Calculated properties

Mg2CdO3 [Immm] by r²SCAN0 -> enthalpy of formation -2.33 eV per atom
AlCuHg₂S₄ [I4̄, no. 82] by DFT (r2SCAN) -> enthalpy of formation -0.59 eV per atom